C_N (next to 1 In, 2 Sc and 3 Y) in monoclinic In2Sc3Y3N8 (P2/m, monoclinic) (1 out of 16) was studied in r²SCAN, where its ΔE_sub equals 3.92 eV.